Calculated properties

MgZn2HgTe4 (I-42m) / DFT-PBEsol / ΔE_mix vs. I4̄2m MgZn₃Te₄ and I4̄2m MgHg₃Te₄ 5.115 meV/atom